Calculated properties

Formula  Space group  Method  Result
antifluorite Na2S  -  r2SCAN shifted to the HSE06 gap  onset of direct absorption at 10 per μm 4.24 eV; direct absorption at 589 nm 0.00 per μm; efficiency of an ideal solar cell 0.5 μm thick by direct absorption 1.1 %
elpasolite-type K2LiFeF6  -  r2SCAN+U shifted to the HSE06 gap  onset of direct absorption at 10 per μm 6.33 eV; direct absorption at 589 nm 0.00 per μm; efficiency of an ideal solar cell 0.5 μm thick by direct absorption 0.0 %
Rb2AgLuCl6  Fm-3m  r2SCAN+rVV10 shifted to the HSE06 gap  onset of direct absorption at 10 per μm 5.96 eV; direct absorption at 589 nm 0.00 per μm; efficiency of an ideal solar cell 0.5 μm thick by direct absorption 0.0 %
triclinic Na4MnNp3N8  No. 2  r2SCAN shifted to the HSE06 gap  onset of direct absorption at 10 per μm 1.56 eV; efficiency of an ideal solar cell 0.5 μm thick by direct absorption 31.3 %